[HSE06 hybrid DFT] Ru3NiAl6 in Amm2, #38 (remark: doubtful: it includes the strain energy of another functional's geometry): formation energy = -0.80 eV per atom
[MS-PBEl] Ti6SiC2 in P-6, #174: formation energy = -0.50 eV per atom
[r2SCAN+SOC] PtPd4Se8 in R-3m, #166 (remark: doubtful: it includes the strain energy of another functional's geometry): formation energy = -0.27 eV per atom
[r2SCAN+D3(BJ)] WMoS4 in Pc: formation energy = -1.02 eV per atom